A surface In atom (bonded to 6 O; 1.7 Å below the adsorbate-free surface's top heavy atom) beside reacted acetylacetone (enol) (split into C5H7O2 (on In) and H (on O)) on hydroxyl-terminated bixbyite In2O3(111) with 3.4 bridging OH groups per square nanometer (at a coverage of 0.56/nm²) was studied in r2SCAN ΔSCF on r2SCAN+rVV10 geometries (remark: other products may be lower), where its In 3d5/2 core-level shift with respect to the substrate line equals 0.29 eV, its In 3d5/2 CLS in the initial-state approximation, relative to the substrate peak equals 0.17 eV and its In 3d5/2 XPS shift due to final-state effects, measured from the substrate's own peak equals 0.12 eV.